Formula; Space group; System; Theory; Remark; Result; observed
BaPbTi2O6; Pmm2; -; hybrid DFT (HSE06); -; calculated band gap 3.31 eV; -
CuAl2O4; Fd-3m; +1% uniaxial strain along [001]; DFT (r2SCAN); -; "density 4.592 g/cm³; mean distance to the nearest neighbour 1.912 Å; shortest distance from Al to its first shell of neighbours 1.905 Å; longest distance from Al to its first shell of neighbours 1.908 Å; mean transverse strain -0.571 %"; unstrained CuAl2O4 (spinel, Fd-3m): density = 4.625 g/cm³ (X-ray density)
MnVSe3; P21/m; -; optB86b-vdW; -; magnetic moment 0.00 μB per atom; -
CuZnInSe3; Cm; -; DFT (r2SCAN); -; calculated band gap 0.20 eV; -
Ti2RuC; P63/mmc; -; PET-OMat-S (machine-learned potential); without LO-TO splitting; highest zone-center phonon 580 cm⁻¹; -
In3AlNP3; Amm2; -; GFN1-xTB (tight binding); -; bulk modulus 56 GPa; -
Tl2GeI4; I4/mmm; -; PET-OMAD-S (machine-learned potential); without LO-TO splitting; highest zone-center phonon 99 cm⁻¹; -
Ru4AgGa5; P4/mmm; -; SG4; -; volume 13.9 Å³ per atom; -
In7P2As4Sb; R3m; at 2 GPa; PET-OMAD-S+D3(BJ) (machine-learned potential); -; volume 26.5 Å³ per atom; -
UPb3; P4/mmm; -; DFT (PBEsol); -; "lattice constant a 4.741 Å; lattice constant c 4.728 Å; density 13.43 g/cm³; mean distance to the nearest neighbour 3.348 Å"; UPb3 (AuCu3 type, Pm-3m): density = 12.98 g/cm³ (calculated from X-ray lattice constant)
Ru3Co5; Pmm2; -; DFT (PBEsol); -; "density of states within about 0.2 eV of the Fermi level 1.187 states/eV per atom; spin polarisation near the Fermi level 8.62 %; largest spin moment on one atom 1.548 μB"; -
NaCu2VS4; P-42m; +1.2% uniaxial strain along [110]; DFT (PBEsol); -; "energy relative to the unstrained cell 0.458 meV/atom; uniaxial stress, positive in tension 0.571 GPa"; -
HfCoGe; Pnma; +3% biaxial strain in the (010) plane; DFT (r2SCAN); -; volume 15.4 Å³ per atom; -
Mn2AlB2 MAB phase; -; +2.4% biaxial strain in the (100) plane; SevenNet-0 (machine-learned potential); -; "energy relative to the unstrained cell 5.449 meV/atom; mean in-plane stress, positive in tension 3.691 GPa"; -
Pd3Ni4; Immm; -; DFT (PBEsol); -; volume 12.3 Å³ per atom; -
BaBiCuTe2Se; Cmc21; -; PET-OMat-S (machine-learned potential); -; "shear modulus (Hill average) 15.25 GPa; Young's modulus (Hill average) 39.78 GPa; Poisson's ratio (Hill average) 0.304; longitudinal speed of sound in a polycrystal 2.867 km/s; transverse speed of sound in a polycrystal 1.522 km/s; elastic Debye temperature 160.7 K"; -